Computed values

DFT-PBEsol gives the band of the O-H stretch of hydrogen-bonded OH bonded to Si (3 modes per cell) at the reacting site after the step O-H* + HfCl4 → O-HfCl3* + HCl on hydroxylated α-quartz SiO2(0001) with 9.7 geminal Si–OH per nm² (1.4 nm² per periodic cell) (remark: the product may have lower forms) a d_avg of the bonds involved in the stretching mode of 1.005 Å.